Calculated properties

Crystal, Space group, Case, Method, Result
ordered Hg0.5Zn0.5Se, "P3m1, #156", under an applied pressure of 0.5 GPa, r2SCAN0, calculated bandgap energy 1.20 eV
LiBiO3, R-3c, -, RPBE+D3, V/N 12.4 Å^3/atom
MnZnSe2, P3m1, "-2.4% biaxial strain in the (11-20) plane, other dimensions held", DFT-PBEsol, magnetic moment per atom 1.25 μ_B/atom
WNbS2Se2, "P3m1, #156", -, DFT-PBE, DOS near EF (about ±0.2 eV) 0.464 states/eV per atom